According to a collision-limit estimate on ωB97M-V//PBE0-D3(BJ), the gas-phase reaction RhCp(CO)(PH3) → RhCp(PH3) + CO (remark: not checked against measurements; unsure, as CCSD(T) disagrees; a species has a lower, rearranged form) has a log10 k∞ (s⁻¹), upper bound, 200 °C of -5.3, a log10 k∞ (s⁻¹), upper bound, 300 °C of -1.1 and a log10 k∞ (s⁻¹), upper bound, 400 °C of 1.8. At the a collision-limit estimate on r2SCAN-D4//PBE0-D3(BJ) level, the gas-phase reaction Ni(CO)3(PMe3) → Ni(CO)3 + PMe3 (remark: not checked against measurements) shows a log10 k∞ (s⁻¹), upper bound, 200 °C of 1.1, a log10 k∞ (s⁻¹), upper bound, 300 °C of 4.2 and a log10 k∞ (s⁻¹), upper bound, 400 °C of 6.3. According to a collision-limit estimate on CCSD(T)//PBE0-D3(BJ), the gas-phase reaction SiH2(NMe3) → SiH2 + NMe3 (remark: not checked against measurements) has a log10 k∞ (s⁻¹), upper bound, 200 °C of 2.6, a log10 k∞ (s⁻¹), upper bound, 300 °C of 5.2 and a log10 k∞ (s⁻¹), upper bound, 400 °C of 7.0. At the a collision-limit estimate on CCSD(T)//PBE0-D3(BJ) level, the gas-phase reaction TaF4(NEtMe) → TaF4 + NEtMe (remark: not checked against measurements) shows a log10 k∞ (s⁻¹), upper bound, 200 °C of -21.0, a log10 k∞ (s⁻¹), upper bound, 300 °C of -13.9 and a log10 k∞ (s⁻¹), upper bound, 400 °C of -9.0.